DFT results

1. bare Rh(111) slab, surface Rh atom (bonded to 9 Rh, and to Cl of the adsorbate; level with the adsorbate-free surface's top heavy atom; one of 5 alike) beside reacted GaCl3 (split into ClGa (on Rh) and 2 × Cl (on Rh)), coverage 1.01 per nm²: PBEsol ΔSCF on r2SCAN+rVV10 geometries (remark: its lab check passed, but had no case like this; other products may be lower) core-level Rh 3d5/2 binding energy (from the Fermi level, calibrated to one measured line) 306.93 eV, core-level Rh 3d5/2 binding-energy shift (relative to the substrate's own line) -0.29 eV